HSE06 ΔSCF on r2SCAN geometries run on a-InGaZnO (In:Ga:Zn = 1:2:1), O atom (of a hydroxyl; neighbours Ga at 1.95 Å (which has 5 O), Zn at 1.97 Å (4 O); H at 0.990 Å; 0.99 Å from the defect) at interstitial H (charge +1; as a hydroxyl; nearest metals Zn at 2.2 Å, Zn at 2.6 Å, Ga at 2.7 Å, Ga at 2.8 Å and In at 2.9 Å) (remark: a learned potential made the glass; without the cell's charged background, about 0.2 eV higher per unit of positive charge) finished: ΔBE(O 1s) relative to the O mean in the defect-free film = 1.10 eV
HSE run on 4H-silicon carbide (space group P63mc), boron–sulfur defect pair (B_Si–S_C), in its lowest form at each charge (remark: its two charges lie on unlike sites or axes; not checked against measurements) finished: trap level Et − Ev (1+/0) = 2.97 eV, linear pressure coefficient of ε(+1/0) − E_VBM = 5 meV/GPa, rate of change with pressure of EC − ET for the (+1/0) level = -3 meV/GPa
HSE06-D3(BJ)//r2SCAN+rVV10 run on hydrogen-passivated Si(100)-2×1 surface with one hydrogen atom on each dimer atom, etch step (*Si)2(*SiH)SiBr + Br2(g) → (*Si)2SiBr2 + *SiHBr (Br2 breaking the Si-Si dimer bond), 1.18 nm² cell (remark: not checked against measurements) finished: initial-state adsorption energy Ead (negative for binding) = -0.44 eV
r²SCAN run on Ga substituting for Si near the Si3N4/Al0.25Ga0.75N interfaces on both polar faces, 2.8 Å into the amorphous Si3N4 from interface 2, the N face, (000-1), of Al0.25Ga0.75N against Si3N4, at a site bonded to 4 N, Fermi level at the VBM of Al0.25Ga0.75N, against α-Ga and Si (remark: one site in one model; not checked against measurements) finished: defect formation energy in charge state -2 = 6.19 eV